PET-OMAD-S (machine-learned potential) predicts that HgCaNaSb in F-43m, #216 has a compression modulus of 34 GPa.
HSE06 predicts that AlCo2Ge2 in P-3m1, #164 has a compression modulus of 156 GPa.
HSE06+D3(BJ) gives Ti3S4Te2 in P3m1, #156 a compression modulus of 46 GPa.
PBEsol predicts that ordered BaZr0.5Ti0.5O3 in Fm-3m, #225 has a compression modulus of 172 GPa.
PBEsol predicts that Ta2BaO6 in P-31m, #162 has a compression modulus of 96 GPa.
PBEsol gives Al2TeSe4 in I4/m, #87 a compression modulus of 24 GPa.
PET-MAD-S 1.6 (machine-learned potential) gives MoV4Zr in F-43m, #216 a compression modulus of 154 GPa.
PET-MAD-S 1.6 (machine-learned potential) predicts that Ca2AuN in R3m has a compression modulus of 62 GPa.
PET-OMat-S (machine-learned potential) predicts that Al3Co2Cu in P4/mmm, #123 has a compression modulus of 149 GPa.
PET-MAD-S 1.6 (machine-learned potential) gives NiBaBr6 in R-3m, #166 a compression modulus of 22 GPa.
PET-MAD-S 1.6 (machine-learned potential) predicts that HfRu2Sb in P4/mmm has a compression modulus of 170 GPa.
PET-OMat-S (machine-learned potential) predicts that NiIrScMg in F-43m, #216 has a compression modulus of 126 GPa.